formula; case; functional; remark; result
surface reaction H₂O_ads → OH_ads + H_ads on Rh(111) with 9.9 × 10¹⁴ cm⁻² of preadsorbed CO; periodic surface cell of 1.01 square nanometres; rev-vdW-DF2; -; "length of the breaking O-H bond in the transition state 1.59 Å; magnitude of the imaginary frequency at the transition state in the rigid-slab approximation 886 cm⁻¹; net Bader charge of the adsorbate at the transition state -0.23 e; zero-point energy correction to the forward activation energy -0.23 eV"
reaction Hdmap* → dmap* + H* on Al-terminated θ-CuAl2(001); Hdmap: 1-dimethylamino-2-propanol, dmap: 1-dimethylamino-2-propoxide; rev-vdW-DF2; -; "length of the breaking O-H bond in the transition state 1.31 Å; magnitude of the imaginary frequency at the transition state in the rigid-slab approximation 1258 cm⁻¹; net Bader charge of the adsorbate at the transition state -1.04 e; zero-point energy correction to the forward activation energy -0.18 eV"
the reaction CH3CH2OH* → CH3CH2O* + H* on Cu(111); -; rev-vdW-DF2; -; "length of the breaking O-H bond in the transition state 1.41 Å; magnitude of the imaginary frequency at the transition state in the rigid-slab approximation 1236 cm⁻¹; net Bader charge of the adsorbate at the transition state -0.40 e; zero-point energy correction to the forward activation energy -0.21 eV"
reaction H2O* + O* → 2 OH* on Si-terminated MnP-type RhSi(011) (axes b < a < c); -; rev-vdW-DF2; the barrier may be too low, as DFT didn't follow the whole path; "length of the breaking O-H bond in the transition state 1.27 Å; H-O bond length in the transition state (forming bond) 1.18 Å; magnitude of the imaginary frequency at the transition state in the rigid-slab approximation 654 cm⁻¹; net Bader charge of the adsorbate at the transition state -1.36 e"
the reaction OH* → H* + O* on Co(0001); -; rev-vdW-DF2; -; "length of the breaking O-H bond in the transition state 1.31 Å; magnitude of the imaginary frequency at the transition state in the rigid-slab approximation 1253 cm⁻¹; net Bader charge of the adsorbate at the transition state -0.79 e; zero-point energy correction to the forward activation energy -0.19 eV"
the reaction MoO(OH)* → MoO2* + H* on Si-terminated hexagonal MoSi2(10-11); -; rev-vdW-DF2; -; "length of the breaking O-H bond in the transition state 1.39 Å; magnitude of the imaginary frequency at the transition state in the rigid-slab approximation 1236 cm⁻¹; net Bader charge of the adsorbate at the transition state -1.84 e; zero-point energy correction to the forward activation energy -0.17 eV"
splitting of surface-bound CH₃OH into surface-bound CH₃O and H on the ruthenium (0001) surface already carrying 1.9 ethylcyclopentadienyl ligands per square nanometer; periodic surface cell of 1.59 square nanometres; rev-vdW-DF2; -; "length of the breaking O-H bond in the transition state 1.40 Å; magnitude of the imaginary frequency at the transition state in the rigid-slab approximation 1127 cm⁻¹; net Bader charge of the adsorbate at the transition state -0.40 e; zero-point energy correction to the forward activation energy -0.21 eV"
the reaction Mo(NH2)(OH)* → MoO(NH2)* + H* on Mo/N-terminated β-Mo2N(001); -; rev-vdW-DF2; -; "length of the breaking O-H bond in the transition state 1.31 Å; magnitude of the imaginary frequency at the transition state in the rigid-slab approximation 1485 cm⁻¹; net Bader charge of the adsorbate at the transition state -0.61 e; zero-point energy correction to the forward activation energy -0.18 eV"
H₂O* + I* → HI* + OH* step on the (110) surface of CoAl with mixed Al/Co termination; -; rev-vdW-DF2; -; "length of the breaking O-H bond in the transition state 1.69 Å; H-I bond length in the transition state (forming bond) 1.73 Å; magnitude of the imaginary frequency at the transition state in the rigid-slab approximation 310 cm⁻¹; net Bader charge of the adsorbate at the transition state -0.65 e; zero-point energy correction to the forward activation energy -0.14 eV"
the reaction Hdmap* → dmap* + H* on Ni/Si-terminated NiSi(111); Hdmap: 1-dimethylamino-2-propanol, dmap: 1-dimethylamino-2-propoxide; rev-vdW-DF2; -; "length of the breaking O-H bond in the transition state 1.27 Å; magnitude of the imaginary frequency at the transition state in the rigid-slab approximation 1257 cm⁻¹; net Bader charge of the adsorbate at the transition state -0.50 e; zero-point energy correction to the forward activation energy -0.16 eV"
H₂O(ads) → OH(ads) + H(ads) on Mo(110) at an O precoverage of 10.7 nm⁻²; periodic surface cell of 1.12 square nanometres; rev-vdW-DF2; "the layer has a lower arrangement that the search missed; counts from the reactant's rearranged layer"; "length of the breaking O-H bond in the transition state 1.27 Å; magnitude of the imaginary frequency at the transition state in the rigid-slab approximation 1380 cm⁻¹; net Bader charge of the adsorbate at the transition state -0.28 e; zero-point energy correction to the forward activation energy -0.16 eV"
hydrogenation of hfac* by H₂O* to hfacH* and OH* on Ir(111); Hhfac: hexafluoroacetylacetone (enol), hfac: hexafluoroacetylacetonate; rev-vdW-DF2; -; "length of the breaking O-H bond in the transition state 1.79 Å; O-H bond length in the transition state (forming bond) 1.02 Å; magnitude of the imaginary frequency at the transition state in the rigid-slab approximation 54 cm⁻¹; net Bader charge of the adsorbate at the transition state -1.09 e; zero-point energy correction to the forward activation energy -0.01 eV"
formation of HCl* and OH* from H₂O* and Cl* on the Si-terminated (021) surface of C49-TiSi₂ (lattice constants a < c < b); -; rev-vdW-DF2; -; "length of the breaking O-H bond in the transition state 1.27 Å; H-Cl bond length in the transition state (forming bond) 1.54 Å; magnitude of the imaginary frequency at the transition state in the rigid-slab approximation 543 cm⁻¹; net Bader charge of the adsorbate at the transition state -0.77 e; zero-point energy correction to the forward activation energy -0.14 eV"
H₂O_ad + O_ad → 2 OH_ad on the mixed Al–Sc termination of Al₃Sc(111); -; rev-vdW-DF2; -; "length of the breaking O-H bond in the transition state 1.32 Å; H-O bond length in the transition state (forming bond) 1.13 Å; magnitude of the imaginary frequency at the transition state in the rigid-slab approximation 506 cm⁻¹; net Bader charge of the adsorbate at the transition state -1.67 e; zero-point energy correction to the forward activation energy -0.11 eV"
the reaction OH* → H* + O* on N-terminated ε-TaN(10-11); -; rev-vdW-DF2; -; "length of the breaking O-H bond in the transition state 1.29 Å; magnitude of the imaginary frequency at the transition state in the rigid-slab approximation 1484 cm⁻¹; net Bader charge of the adsorbate at the transition state -0.65 e; zero-point energy correction to the forward activation energy -0.14 eV"
dissociation of adsorbed COOH into CO₂* and H* on Al-terminated Al₃Ti(110); -; rev-vdW-DF2; further bonds break past the saddle; "length of the breaking O-H bond in the transition state 1.39 Å; magnitude of the imaginary frequency at the transition state in the rigid-slab approximation 1388 cm⁻¹; net Bader charge of the adsorbate at the transition state -2.22 e; zero-point energy correction to the forward activation energy -0.24 eV"
the reaction OH* → H* + O* on Si-terminated CoSi2(111); -; rev-vdW-DF2; -; "length of the breaking O-H bond in the transition state 1.42 Å; magnitude of the imaginary frequency at the transition state in the rigid-slab approximation 1177 cm⁻¹; net Bader charge of the adsorbate at the transition state -1.24 e; zero-point energy correction to the forward activation energy -0.14 eV"
Cl* + H₂O* → OH* + HCl* on Al-terminated Al₃Ta(110); -; rev-vdW-DF2; -; "length of the breaking O-H bond in the transition state 1.40 Å; H-Cl bond length in the transition state (forming bond) 1.46 Å; magnitude of the imaginary frequency at the transition state in the rigid-slab approximation 226 cm⁻¹; net Bader charge of the adsorbate at the transition state -0.97 e; zero-point energy correction to the forward activation energy -0.12 eV"
H–O bond breaking in OH* to yield H* and O* on Si-terminated IrSi(011) (crystal axes b < a < c); -; rev-vdW-DF2; -; "length of the breaking O-H bond in the transition state 1.57 Å; magnitude of the imaginary frequency at the transition state in the rigid-slab approximation 807 cm⁻¹; net Bader charge of the adsorbate at the transition state -1.14 e; zero-point energy correction to the forward activation energy -0.16 eV"
the reaction CH2OH* → HCHO* + H* on Pt(111); -; rev-vdW-DF2; -; "length of the breaking O-H bond in the transition state 1.54 Å; magnitude of the imaginary frequency at the transition state in the rigid-slab approximation 602 cm⁻¹; net Bader charge of the adsorbate at the transition state -0.06 e; zero-point energy correction to the forward activation energy -0.17 eV"
the reaction CH3CH2OH* + Cl* → CH3CH2O* + HCl* on W(110); -; rev-vdW-DF2; a lower path, on which other bonds change too, may exist; "length of the breaking O-H bond in the transition state 3.95 Å; H-Cl bond length in the transition state (forming bond) 1.31 Å; magnitude of the imaginary frequency at the transition state in the rigid-slab approximation 114 cm⁻¹; net Bader charge of the adsorbate at the transition state -0.52 e; zero-point energy correction to the forward activation energy -0.14 eV"
dissociation of adsorbed OH into adsorbed H and O on the Ru/Si-terminated (110) surface of CsCl-type RuSi; -; rev-vdW-DF2; -; "length of the breaking O-H bond in the transition state 1.36 Å; magnitude of the imaginary frequency at the transition state in the rigid-slab approximation 1335 cm⁻¹; net Bader charge of the adsorbate at the transition state -1.02 e; zero-point energy correction to the forward activation energy -0.15 eV"
the reaction H2O* + Cl* → HCl* + OH* on Ni(111); -; rev-vdW-DF2; -; "length of the breaking O-H bond in the transition state 2.06 Å; H-Cl bond length in the transition state (forming bond) 1.31 Å; magnitude of the imaginary frequency at the transition state in the rigid-slab approximation 131 cm⁻¹; net Bader charge of the adsorbate at the transition state -0.57 e; zero-point energy correction to the forward activation energy -0.13 eV"
CH₃OH* → CH₃O* + H* on Al/Ir-terminated IrAl(110); -; rev-vdW-DF2; -; "length of the breaking O-H bond in the transition state 1.35 Å; magnitude of the imaginary frequency at the transition state in the rigid-slab approximation 1002 cm⁻¹; net Bader charge of the adsorbate at the transition state -0.46 e; zero-point energy correction to the forward activation energy -0.19 eV"
dissociation of adsorbed OH into adsorbed H and O on Si-terminated tetragonal WSi₂(112); -; rev-vdW-DF2; the surface itself rearranges; "length of the breaking O-H bond in the transition state 1.28 Å; magnitude of the imaginary frequency at the transition state in the rigid-slab approximation 1468 cm⁻¹; net Bader charge of the adsorbate at the transition state -1.26 e; zero-point energy correction to the forward activation energy -0.16 eV"
H₂O* → OH* + H* on Al/Ni-terminated NiAl(110); -; rev-vdW-DF2; -; "length of the breaking O-H bond in the transition state 1.40 Å; magnitude of the imaginary frequency at the transition state in the rigid-slab approximation 933 cm⁻¹; net Bader charge of the adsorbate at the transition state -0.56 e; zero-point energy correction to the forward activation energy -0.18 eV"
dissociation of adsorbed COOH into CO₂* and H* on Al-terminated RuAl(100); -; rev-vdW-DF2; -; "length of the breaking O-H bond in the transition state 1.21 Å; magnitude of the imaginary frequency at the transition state in the rigid-slab approximation 1301 cm⁻¹; net Bader charge of the adsorbate at the transition state -1.55 e; zero-point energy correction to the forward activation energy -0.19 eV"
H₂O* + I* → HI* + OH* over the Ni-terminated δ-Ni₂Si (100) surface (cell axes b < a < c); -; rev-vdW-DF2; -; "length of the breaking O-H bond in the transition state 1.65 Å; H-I bond length in the transition state (forming bond) 1.71 Å; magnitude of the imaginary frequency at the transition state in the rigid-slab approximation 243 cm⁻¹; net Bader charge of the adsorbate at the transition state -0.61 e; zero-point energy correction to the forward activation energy -0.14 eV"